Calculated properties

Compound, Symmetry, System, Functional, Mean distance from Si to 4 O neighbours (for the defect's Si) [Å]
beta-Ga2O3, C2/m, "In on Ga's site next to Si on Ga's site, charge +1, at a 6-fold site of Ga and a 4-fold site of Ga, C1 symmetry", RPBE at r²SCAN's lattice, 1.654